Relaxed structures from a DFT study of Cl substituting for Si at the coincidence interface of tetragonal MoSi2(110) with two sheets of graphene

They can include metastable forms and reference structures, such as a clean host or a free molecule. Learned potentials proposed many of the starting structures, and made any amorphous part.

A periodic cell (C52Mo24Si48), relaxed in r2SCAN+rVV10 with the first 38 atoms held:
124
Lattice="9.0194 0 0 4.4882 7.8234 0 0.1431 -0.2157 21.3268" pbc="T T T"
C 0.229 -0.022 15.705
C 7.858 0.377 15.692
C 2.656 0.578 15.69
C 1.267 0.98 15.689
C 5.082 1.182 15.696
C 3.694 1.58 15.695
C 7.508 1.781 15.691
C 6.119 2.185 15.692
C 9.935 2.381 15.688
C 8.547 2.784 15.687
C 3.344 2.985 15.715
C 10.973 3.387 15.701
C 5.771 3.59 15.687
C 4.384 3.991 15.701
C 8.198 4.189 15.678
C 6.811 4.592 15.677
C 10.623 4.79 15.678
C 9.237 5.19 15.684
C 4.03 5.392 15.701
C 11.661 5.792 15.689
C 6.461 5.994 15.694
C 5.07 6.396 15.718
C 8.884 6.595 15.711
C 7.495 6.999 15.694
C 11.312 7.197 15.695
C 9.923 7.601 15.713
Si 2.821 0.325 19.046
Si 11.767 5.507 19.044
Si 7.336 0.313 19.058
Si 5.017 1.593 19.059
Si 9.534 1.587 19.059
Mo 2.789 2.919 19.106
Mo 7.305 2.905 19.115
Si 5.071 4.234 19.056
Si 9.578 4.234 19.067
Si 7.263 5.503 19.064
Mo 5.035 6.819 19.105
Mo 9.533 6.828 19.109
Si 2.66 0.524 2.23
Si 7.17 0.523 2.23
Si 4.897 1.82 2.23
Si 9.407 1.819 2.23
Mo 2.646 3.128 2.229
Mo 7.156 3.127 2.23
Si 4.904 4.435 2.231
Si 9.414 4.436 2.23
Si 7.141 5.731 2.231
Si 11.652 5.732 2.23
Mo 4.89 7.039 2.229
Mo 9.399 7.04 2.229
Mo 3.779 1.172 4.488
Mo 8.289 1.171 4.489
Si 1.527 2.479 4.487
Si 6.037 2.479 4.488
Si 3.765 3.775 4.487
Si 8.274 3.775 4.488
Mo 6.023 5.083 4.488
Mo 10.533 5.084 4.488
Si 3.772 6.391 4.488
Si 8.281 6.392 4.488
Si 6.009 7.687 4.488
Si 10.518 7.687 4.488
Mo 2.646 3.127 6.729
Mo 7.155 3.127 6.731
Mo 4.892 7.037 6.732
Mo 9.399 7.041 6.73
Si 2.669 0.529 6.772
Si 7.179 0.529 6.769
Si 4.889 1.815 6.772
Si 9.4 1.813 6.768
Si 4.913 4.439 6.77
Si 9.422 4.441 6.766
Si 7.133 5.726 6.77
Si 11.642 5.727 6.768
Mo 3.779 1.174 8.938
Mo 8.295 1.168 8.935
Mo 6.023 5.078 8.938
Mo 10.528 5.088 8.928
Si 1.549 2.49 8.982
Si 6.062 2.489 9.002
Si 3.743 3.761 8.988
Si 8.254 3.762 8.982
Si 3.793 6.401 8.987
Si 8.298 6.407 8.987
Si 5.99 7.672 9.002
Si 10.499 7.681 8.986
C 7.88 0.507 12.347
C 8.918 1.513 12.347
C 3.713 1.712 12.348
C 5.439 5.122 12.346
C 5.456 -0.093 12.37
C 4.066 0.307 12.354
C 6.491 0.91 12.366
C 1.288 1.11 12.367
C 2.322 2.113 12.368
C 6.141 2.315 12.371
C 4.753 2.715 12.363
C 8.565 2.918 12.373
C 7.179 3.317 12.377
C 10.992 3.516 12.381
C 9.604 3.92 12.378
C 4.4 4.117 12.362
C 3.012 4.517 12.375
C 6.83 4.721 12.354
C 9.256 5.325 12.373
C 7.867 5.727 12.367
C 11.684 5.923 12.372
C 10.295 6.327 12.372
C 5.089 6.527 12.368
C 12.721 6.925 12.367
C 7.515 7.128 12.369
C 6.127 7.53 12.37
Mo 3.92 0.958 21.313
Mo 8.432 0.954 21.314
Si 1.679 2.269 21.275
Si 6.189 2.268 21.276
Si 3.899 3.556 21.275
Si 8.409 3.554 21.278
Mo 6.166 4.867 21.316
Mo 10.676 4.868 21.314
Si 3.923 6.18 21.273
Si 8.431 6.182 21.277
Si 6.143 7.466 21.273
Si 10.652 7.466 21.275

A periodic cell (C52ClMo24Si47), relaxed in r2SCAN+rVV10 with the first 38 atoms held:
124
Lattice="9.0194 0 0 4.4882 7.8234 0 0.1431 -0.2157 21.3268" pbc="T T T"
C 0.229 -0.022 15.705
C 7.858 0.377 15.692
C 2.656 0.578 15.69
C 1.267 0.98 15.689
C 5.082 1.182 15.696
C 3.694 1.58 15.695
C 7.508 1.781 15.691
C 6.119 2.185 15.692
C 9.935 2.381 15.688
C 8.547 2.784 15.687
C 3.344 2.985 15.715
C 10.973 3.387 15.701
C 5.771 3.59 15.687
C 4.384 3.991 15.701
C 8.198 4.189 15.678
C 6.811 4.592 15.677
C 10.623 4.79 15.678
C 9.237 5.19 15.684
C 4.03 5.392 15.701
C 11.661 5.792 15.689
C 6.461 5.994 15.694
C 5.07 6.396 15.718
C 8.884 6.595 15.711
C 7.495 6.999 15.694
C 11.312 7.197 15.695
C 9.923 7.601 15.713
Si 2.821 0.325 19.046
Si 11.767 5.507 19.044
Si 7.336 0.313 19.058
Si 5.017 1.593 19.059
Si 9.534 1.587 19.059
Mo 2.789 2.919 19.106
Mo 7.305 2.905 19.115
Si 5.071 4.234 19.056
Si 9.578 4.234 19.067
Si 7.263 5.503 19.064
Mo 5.035 6.819 19.105
Mo 9.533 6.828 19.109
Si 2.664 0.52 2.217
Si 7.172 0.518 2.216
Si 4.9 1.814 2.215
Si 9.412 1.816 2.214
Mo 2.65 3.124 2.206
Mo 7.158 3.124 2.207
Si 4.909 4.431 2.216
Si 9.416 4.431 2.215
Si 7.147 5.728 2.214
Si 11.655 5.728 2.212
Mo 4.896 7.033 2.208
Mo 9.404 7.035 2.203
Mo 8.296 1.171 4.447
Mo 10.541 5.069 4.447
Mo 3.781 1.172 4.454
Si 1.537 2.474 4.462
Si 6.041 2.47 4.453
Si 3.772 3.767 4.466
Si 8.283 3.769 4.469
Mo 6.039 5.076 4.464
Si 3.779 6.385 4.452
Si 8.289 6.389 4.457
Si 6.023 7.685 4.471
Si 10.518 7.678 4.483
Si 7.181 0.504 6.714
Si 4.902 1.806 6.748
Si 9.432 1.786 6.715
Mo 2.654 3.119 6.691
Mo 7.171 3.111 6.698
Si 4.924 4.431 6.723
Si 9.427 4.474 6.727
Si 11.659 5.718 6.716
Mo 4.895 7.031 6.67
Mo 9.437 7.046 6.654
Si 2.703 0.492 6.778
Si 7.144 5.744 6.763
Si 8.405 3.466 8.8
Mo 8.292 1.079 8.867
Mo 3.79 1.22 8.927
Si 3.791 3.765 8.905
Mo 10.566 5.046 8.885
Mo 6.001 5.081 8.892
Si 3.8 6.334 8.887
Si 10.495 7.674 8.903
Si 1.589 2.43 8.983
Si 6.085 2.431 8.988
Si 6.019 7.682 8.954
Cl 8.309 5.347 9.906
C 9.152 -0.02 12.461
C 3.946 0.18 12.481
C 2.556 0.584 12.476
C 6.374 0.782 12.466
C 4.986 1.185 12.458
C 8.801 1.384 12.459
C 7.412 1.786 12.47
C 2.207 1.989 12.465
C 9.839 2.389 12.475
C 4.635 2.589 12.46
C 3.247 2.991 12.463
C 7.062 3.19 12.508
C 5.674 3.591 12.479
C 9.486 3.791 12.514
C 2.896 4.394 12.458
C 10.525 4.795 12.482
C 5.323 4.996 12.472
C 3.933 5.398 12.458
C 6.362 6 12.522
C 10.174 6.201 12.502
C 8.785 6.602 12.55
C 12.601 6.801 12.461
C 11.212 7.203 12.473
C 6.008 7.404 12.487
C 8.098 4.191 12.569
C 7.746 5.599 12.594
Mo 3.922 0.956 21.301
Mo 8.435 0.952 21.303
Si 1.681 2.267 21.269
Si 6.19 2.265 21.271
Si 3.902 3.554 21.268
Si 8.412 3.552 21.271
Mo 6.168 4.865 21.304
Mo 10.678 4.866 21.302
Si 3.924 6.178 21.267
Si 8.433 6.18 21.271
Si 6.147 7.465 21.266
Si 10.655 7.465 21.267

A slab (C52ClMo24Si47), relaxed in r2SCAN+rVV10 with the first 38 atoms held:
124
Lattice="9.0194 0 0 4.4882 7.8234 0 0 0 30.99" pbc="T T F"
C 7.858 0.377 9.85
C 2.656 0.578 9.848
C 1.267 0.98 9.848
C 7.508 1.781 9.849
C 9.935 2.381 9.847
C 8.547 2.784 9.845
C 5.771 3.59 9.845
C 8.198 4.189 9.836
C 6.811 4.592 9.836
C 10.623 4.79 9.837
C 9.237 5.19 9.842
C 11.661 5.792 9.847
C 5.082 1.182 9.855
C 3.694 1.58 9.854
C 6.119 2.185 9.851
C 3.344 2.985 9.873
C 1.954 3.387 9.86
C 4.384 3.991 9.859
C 4.03 5.392 9.86
C 6.461 5.994 9.852
C 5.07 6.396 9.876
C 8.884 6.595 9.87
C 7.495 6.999 9.852
C 11.312 7.197 9.853
C 9.923 7.601 9.871
C 4.717 7.801 9.863
Si 2.821 0.325 13.205
Si 7.336 0.313 13.216
Si 5.017 1.593 13.217
Si 9.534 1.587 13.218
Si 5.071 4.234 13.215
Si 9.578 4.234 13.225
Si 7.263 5.503 13.223
Si 11.767 5.507 13.202
Mo 2.789 2.919 13.265
Mo 7.305 2.905 13.273
Mo 5.035 6.819 13.263
Mo 9.533 6.828 13.267
C 3.989 0.077 6.482
C 2.601 0.479 6.482
C 6.416 0.679 6.482
C 5.028 1.081 6.482
C 8.843 1.281 6.482
C 7.455 1.682 6.482
C 2.25 1.883 6.482
C 9.881 2.284 6.481
C 4.677 2.484 6.482
C 3.288 2.886 6.483
C 7.103 3.086 6.481
C 5.715 3.488 6.482
C 9.53 3.688 6.481
C 8.142 4.09 6.481
C 2.937 4.29 6.482
C 10.568 4.691 6.482
C 5.364 4.891 6.482
C 3.976 5.293 6.483
C 7.79 5.493 6.481
C 6.402 5.895 6.482
C 10.217 6.095 6.482
C 8.829 6.497 6.482
C 12.644 6.697 6.483
C 11.255 7.099 6.483
C 6.051 7.299 6.482
C 4.663 7.7 6.483
Si 1.679 2.269 15.437
Si 6.188 2.267 15.44
Si 3.9 3.556 15.437
Si 8.409 3.555 15.441
Si 3.922 6.18 15.436
Si 8.431 6.182 15.439
Si 6.144 7.466 15.435
Si 10.651 7.466 15.436
Mo 3.92 0.958 15.468
Mo 8.432 0.954 15.469
Mo 6.165 4.867 15.471
Mo 10.676 4.868 15.469
Si 2.801 0.307 17.721
Si 7.309 0.305 17.718
Si 5.039 1.603 17.721
Si 9.552 1.605 17.715
Mo 2.789 2.913 17.709
Mo 7.298 2.911 17.711
Si 5.047 4.22 17.724
Si 9.555 4.22 17.723
Si 7.285 5.516 17.722
Si 11.793 5.516 17.722
Mo 5.032 6.822 17.71
Mo 9.541 6.823 17.706
Mo 3.919 0.956 19.961
Mo 8.433 0.958 19.951
Si 1.672 2.265 19.974
Si 6.175 2.265 19.976
Si 3.906 3.559 19.981
Si 8.421 3.566 19.989
Mo 6.17 4.87 19.973
Mo 10.674 4.866 19.964
Si 3.912 6.172 19.974
Si 8.422 6.175 19.982
Si 6.158 7.473 19.984
Si 10.65 7.466 19.99
Si 7.326 0.312 22.187
Si 9.55 1.605 22.231
Mo 2.787 2.908 22.197
Mo 7.296 2.903 22.203
Mo 5.025 6.827 22.198
Mo 9.569 6.836 22.19
Si 2.821 0.284 22.298
Si 5.022 1.611 22.266
Si 5.064 4.23 22.251
Si 9.547 4.245 22.303
Si 7.305 5.53 22.311
Si 11.788 5.493 22.269
Mo 8.408 0.942 24.356
Mo 3.884 1.014 24.439
Si 1.623 2.253 24.435
Si 3.899 3.57 24.429
Mo 6.166 4.874 24.41
Si 10.663 7.511 24.353
Si 6.199 2.286 24.481
Si 8.385 3.522 24.512
Mo 10.688 4.838 24.462
Si 3.944 6.198 24.452
Si 6.113 7.476 24.504
Cl 9.856 6.545 26.277

A slab (C52ClMo24Si47), relaxed in r2SCAN+rVV10 with the first 38 atoms held:
124
Lattice="9.0194 0 0 4.4882 7.8234 0 0 0 30.99" pbc="T T F"
C 7.858 0.377 9.85
C 2.656 0.578 9.848
C 1.267 0.98 9.848
C 7.508 1.781 9.849
C 9.935 2.381 9.847
C 8.547 2.784 9.845
C 5.771 3.59 9.845
C 8.198 4.189 9.836
C 6.811 4.592 9.836
C 10.623 4.79 9.837
C 9.237 5.19 9.842
C 11.661 5.792 9.847
C 5.082 1.182 9.855
C 3.694 1.58 9.854
C 6.119 2.185 9.851
C 3.344 2.985 9.873
C 1.954 3.387 9.86
C 4.384 3.991 9.859
C 4.03 5.392 9.86
C 6.461 5.994 9.852
C 5.07 6.396 9.876
C 8.884 6.595 9.87
C 7.495 6.999 9.852
C 11.312 7.197 9.853
C 9.923 7.601 9.871
C 4.717 7.801 9.863
Si 2.821 0.325 13.205
Si 7.336 0.313 13.216
Si 5.017 1.593 13.217
Si 9.534 1.587 13.218
Si 5.071 4.234 13.215
Si 9.578 4.234 13.225
Si 7.263 5.503 13.223
Si 11.767 5.507 13.202
Mo 2.789 2.919 13.265
Mo 7.305 2.905 13.273
Mo 5.035 6.819 13.263
Mo 9.533 6.828 13.267
C 4.091 0.175 6.486
C 2.702 0.577 6.486
C 6.517 0.777 6.486
C 5.129 1.179 6.486
C 8.944 1.379 6.485
C 7.556 1.78 6.485
C 2.351 1.981 6.486
C 9.982 2.382 6.485
C 4.778 2.583 6.486
C 3.39 2.984 6.487
C 7.205 3.184 6.485
C 5.816 3.586 6.485
C 9.631 3.786 6.484
C 8.243 4.188 6.485
C 3.038 4.388 6.486
C 10.669 4.789 6.486
C 5.465 4.99 6.485
C 4.077 5.391 6.487
C 7.892 5.591 6.485
C 6.503 5.993 6.486
C 10.319 6.193 6.486
C 8.93 6.595 6.486
C 12.745 6.795 6.487
C 11.357 7.197 6.486
C 6.152 7.397 6.486
C 4.764 7.798 6.486
Si 1.679 2.27 15.436
Si 6.189 2.268 15.438
Si 3.9 3.556 15.438
Si 8.409 3.554 15.44
Si 3.922 6.18 15.433
Si 8.431 6.182 15.438
Si 6.144 7.466 15.435
Si 10.652 7.466 15.437
Mo 3.92 0.958 15.469
Mo 8.432 0.954 15.47
Mo 6.166 4.867 15.471
Mo 10.676 4.868 15.469
Si 2.801 0.309 17.718
Si 7.314 0.308 17.718
Si 5.039 1.604 17.722
Si 9.551 1.604 17.72
Mo 2.79 2.912 17.71
Mo 7.299 2.912 17.709
Si 5.048 4.221 17.72
Si 9.557 4.22 17.718
Si 7.284 5.516 17.721
Si 11.797 5.517 17.719
Mo 5.034 6.824 17.707
Mo 9.542 6.825 17.709
Mo 3.914 0.957 19.975
Mo 8.429 0.963 19.962
Si 1.668 2.261 19.988
Si 6.18 2.265 19.982
Si 3.907 3.561 19.969
Si 8.414 3.558 19.977
Mo 6.169 4.861 19.965
Mo 10.674 4.864 19.958
Si 3.923 6.181 19.994
Si 8.418 6.174 19.982
Si 6.151 7.47 19.973
Si 10.661 7.473 19.967
Si 7.321 0.316 22.247
Mo 2.782 2.918 22.219
Mo 7.306 2.906 22.213
Si 9.546 4.24 22.233
Si 11.793 5.528 22.23
Mo 5.009 6.814 22.176
Mo 9.544 6.828 22.189
Si 2.802 0.288 22.309
Si 5.016 1.598 22.254
Si 9.55 1.555 22.277
Si 5.054 4.223 22.263
Si 7.256 5.537 22.284
Mo 3.933 0.948 24.444
Si 6.159 2.27 24.434
Si 1.577 2.534 24.372
Mo 6.172 4.821 24.427
Mo 10.687 4.947 24.373
Si 3.957 6.189 24.43
Si 10.637 7.512 24.406
Mo 8.401 0.992 24.455
Si 3.876 3.61 24.513
Si 8.384 3.607 24.505
Si 8.418 6.177 24.48
Cl 1.625 0.859 25.869

A slab (C52Mo24Si48), relaxed in r2SCAN+rVV10 with the first 38 atoms held:
124
Lattice="9.0194 0 0 4.4882 7.8234 0 0 0 30.99" pbc="T T F"
C 7.858 0.377 9.85
C 2.656 0.578 9.848
C 1.267 0.98 9.848
C 7.508 1.781 9.849
C 9.935 2.381 9.847
C 8.547 2.784 9.845
C 5.771 3.59 9.845
C 8.198 4.189 9.836
C 6.811 4.592 9.836
C 10.623 4.79 9.837
C 9.237 5.19 9.842
C 11.661 5.792 9.847
C 5.082 1.182 9.855
C 3.694 1.58 9.854
C 6.119 2.185 9.851
C 3.344 2.985 9.873
C 1.954 3.387 9.86
C 4.384 3.991 9.859
C 4.03 5.392 9.86
C 6.461 5.994 9.852
C 5.07 6.396 9.876
C 8.884 6.595 9.87
C 7.495 6.999 9.852
C 11.312 7.197 9.853
C 9.923 7.601 9.871
C 4.717 7.801 9.863
Si 2.821 0.325 13.205
Si 7.336 0.313 13.216
Si 5.017 1.593 13.217
Si 9.534 1.587 13.218
Si 5.071 4.234 13.215
Si 9.578 4.234 13.225
Si 7.263 5.503 13.223
Si 11.767 5.507 13.202
Mo 2.789 2.919 13.265
Mo 7.305 2.905 13.273
Mo 5.035 6.819 13.263
Mo 9.533 6.828 13.267
C 3.999 0.097 6.501
C 2.611 0.498 6.501
C 6.426 0.698 6.501
C 5.038 1.1 6.502
C 8.853 1.3 6.501
C 7.465 1.702 6.501
C 2.26 1.902 6.501
C 9.891 2.303 6.501
C 4.687 2.504 6.501
C 3.298 2.905 6.502
C 7.113 3.105 6.5
C 5.725 3.507 6.501
C 9.54 3.707 6.5
C 8.152 4.109 6.5
C 2.947 4.309 6.502
C 10.578 4.71 6.501
C 5.374 4.911 6.501
C 3.986 5.312 6.502
C 7.8 5.513 6.5
C 6.412 5.914 6.501
C 10.227 6.114 6.502
C 8.839 6.516 6.502
C 12.654 6.716 6.502
C 11.266 7.118 6.502
C 6.061 7.318 6.501
C 4.673 7.72 6.502
Si 1.681 2.269 15.435
Si 6.191 2.267 15.436
Si 3.901 3.555 15.434
Si 8.41 3.553 15.438
Si 3.924 6.179 15.432
Si 8.433 6.181 15.437
Si 6.145 7.465 15.433
Si 10.653 7.465 15.434
Mo 3.922 0.957 15.471
Mo 8.434 0.953 15.472
Mo 6.167 4.867 15.474
Mo 10.678 4.867 15.472
Si 2.805 0.307 17.717
Si 7.316 0.306 17.717
Si 5.043 1.603 17.717
Si 9.554 1.602 17.717
Mo 2.792 2.911 17.714
Mo 7.302 2.91 17.714
Si 5.05 4.218 17.718
Si 9.56 4.218 17.718
Si 7.288 5.514 17.718
Si 11.798 5.514 17.717
Mo 5.036 6.822 17.714
Mo 9.546 6.822 17.713
Mo 3.926 0.953 19.97
Mo 8.436 0.954 19.97
Si 1.675 2.261 19.977
Si 6.184 2.261 19.977
Si 3.912 3.557 19.977
Si 8.422 3.557 19.976
Mo 6.17 4.865 19.971
Mo 10.68 4.865 19.971
Si 3.919 6.173 19.976
Si 8.429 6.173 19.977
Si 6.156 7.469 19.976
Si 10.666 7.469 19.975
Mo 2.795 2.909 22.216
Mo 7.304 2.909 22.216
Mo 5.039 6.82 22.215
Mo 9.549 6.821 22.215
Si 2.818 0.31 22.256
Si 7.328 0.311 22.256
Si 5.037 1.595 22.256
Si 9.546 1.595 22.256
Si 5.062 4.222 22.257
Si 9.572 4.222 22.256
Si 7.281 5.507 22.255
Si 11.791 5.507 22.256
Mo 3.928 0.952 24.41
Mo 8.439 0.953 24.41
Mo 6.172 4.864 24.41
Mo 10.681 4.865 24.41
Si 1.698 2.273 24.49
Si 6.206 2.272 24.489
Si 3.892 3.544 24.491
Si 8.404 3.545 24.488
Si 3.941 6.184 24.489
Si 8.45 6.184 24.486
Si 6.138 7.456 24.488
Si 10.648 7.456 24.491
